Simulation summary

When IrYP₂ [I4̄m2] is calculated with DFT (PBEsol), the lowest Γ-point phonon frequency excluding acoustic modes (imaginary reported as negative) is 128.2 cm^-1.